First-principles data

At the SevenNet-0+D3(BJ) (machine-learned potential) level, AlInCs₂Br₄Cl₂ (I4/mmm, tetragonal) shows a heat of formation of -1.6 eV atom⁻¹.
According to PBEsol, Pd₃ZrCu₄ (Im-3m, cubic) has a heat of formation of -0.2 eV atom⁻¹.